Simulation summary

Cs2Li2RhO4 (space group No. 71), +1% biaxial strain in the (001) plane by PET-OMat-S (machine-learned potential) => energy relative to the unstrained cell 1.353 meV/atom, mean in-plane stress, positive in tension 1.235 GPa
C4H10Te (space group No. 1) by r2SCAN+D3(BJ) => calculated smallest direct gap 3.001 eV
CuSbN2 (space group No. 122) by GGA-PBEsol => bulk modulus 143 GPa
InAg2Sb (space group No. 123) by GGA-PBEsol => lowest optical phonon at the zone centre (negative if imaginary) -39.50 cm⁻¹
HfTiMo2Si4 (space group No. 25), at 6 GPa by r²SCAN => volume 15 Å³ per atom
AuInTeSe (space group No. 99) by LDA => density of states within about 0.2 eV of the Fermi level 0.425 states/eV per atom
AcLaTl2Te3Se (space group No. 12), +0.5% biaxial strain in the (001) plane by GGA-PBEsol => electron effective mass 0.67 electron masses
YAu2GaAl (space group No. 129), -1.6% biaxial strain in the (001) plane by r²SCAN => strain normal to the (001) plane 2.187 %
WSeTe, free-standing 2D crystal by GGA-PBEsol (remark: doubtful) => ionization energy 4.7 eV
V6NiGa (space group No. 200) by PBEsol+DMFT => calculated band gap 0.0 eV
Pt5Pd2Zn (space group No. 139), +2.4% biaxial strain in the (100) plane, other dimensions held by GGA-PBEsol => density of states within about 0.2 eV of the Fermi level 1.065 states/eV per atom, energy relative to the unstrained cell 25.24 meV/atom, mean in-plane stress, positive in tension 10.83 GPa
Au7Pt (space group No. 139) by PET-OMat-S (machine-learned potential) (remark: without LO-TO splitting) => highest zone-center phonon 145 cm⁻¹
Ag2HgSiS3Te (space group No. 8), -1% biaxial strain in the (010) plane by PET-OMAD-S (machine-learned potential) => energy relative to the unstrained cell 1.221 meV/atom, mean in-plane stress, positive in tension -0.852 GPa
CsK2AsO4 (space group No. 121), -1% uniaxial strain along [110] by Hartree-Fock => calculated smallest direct gap 13.32 eV
CoFe (space group No. 164) by HSE => density of states within about 0.4 eV of the Fermi level 0.233 states/eV per atom, spin polarisation near the Fermi level 1.28 %, largest spin moment on one atom 3.309 μB; vs measured: Fe0.5Co0.5 (B2, Pm-3m): ordered moment = 3 μB (for Fe, ordered alloy, approximate value, polarised neutron diffraction)
NbVO5 (space group No. 129), +2% uniaxial strain along [001], other dimensions held by evGW@r2SCAN => calculated smallest direct gap 4.095 eV
NiGeO3 (space group No. 155) by PBEsol+DMFT => largest lasting moment of a d shell in the paramagnet 1.875 μB, largest instantaneous moment of a d shell 1.910 μB
Sc2TiN3 (space group No. 164) by PET-OMAD-S (machine-learned potential) => volume 10 Å³ per atom
LaIn2 (space group P6/mmm) by r2SCAN+SOC => density of states within about 0.2 eV of the Fermi level 0.552 states/eV per atom
Sn7S5Se2 (space group R-3m) by PET-OMat-S (machine-learned potential) => formation energy -0.4 eV per atom
MgCr2TaO6 (space group R3) by r²SCAN (remark: doubtful: the run may have ended in a false, metastable or unconverged electronic or spin state) => magnetic moment 0.5 μB per atom
Zr3Pd2Si4 (space group No. 12) by r²SCAN => formation energy -0.9 eV per atom
SbNO2F6 (space group No. 65) by r2SCAN50 => calculated band gap 10.2 eV
Ca2ZnSb2 (space group No. 12) by r²SCAN => formation energy -0.8 eV per atom